First-principles data

- a shorted capacitor of polar (Pca21) ZrO2 (111) between Ru(0001) electrodes, 6 cation planes thick, hcp Ru strained to fit the film, abrupt single-domain model, polarization counted from cubic fluorite, polarized from bottom to top, with one O vacancy just under cation plane 3 from the bottom (by its place in the cubic fluorite), on a site that is threefold in the bulk, one per 46 Å², neutral cell: PBEsol on r2SCAN+rVV10 geometries (remark: not checked against measurements; includes a change in the film far from the defect) uncorrected vacancy formation energy referenced to O₂ at 0 K 5.75 eV
- a shorted capacitor of polar (Pca21) Hf0.5Zr0.5O2 (111) between Ir(111) electrodes, 6 cation planes thick, ordered alloy, fcc Ir strained to fit the film, abrupt single-domain model, polarization counted from cubic fluorite, polarized from bottom to top, with one O vacancy just under cation plane 6 from the bottom (by its place in the cubic fluorite), on a site that is threefold in the bulk, one per 45 Å², neutral cell: PBEsol on r2SCAN+rVV10 geometries (remark: not checked against measurements; the vacancy moved to another sort of site, and these values are for that one) uncorrected vacancy formation energy referenced to O₂ at 0 K 3.14 eV